[transition-state theory on optB88-vdW//r²SCAN+rVV10 (no better than guessing on published processes)] bare Co(0001) versus amorphous SiO2 with 4.1 OH per nm², initial uptake of (2,4-dimethylpentadienyl)(ethylcyclopentadienyl)ruthenium with no inhibitor, precursor at 10 Pa (remark: r2SCAN+rVV10 missed its lab check on sticking probabilities; first steps on ideal surfaces, not a film's selectivity; one patch of a glass that a learned potential made; the limits are for a further step that takes 1 s or no time; the slab has a lower form; this approach missed its lab check on selectivity; uptake on SiO2 is rough): lower limit of log10 of the uptake-rate ratio Co(0001)/SiO₂ at 150 °C = 0.0, orders of magnitude by which uptake on Co(0001) is faster than on SiO₂ at 150 °C, upper limit = 4.3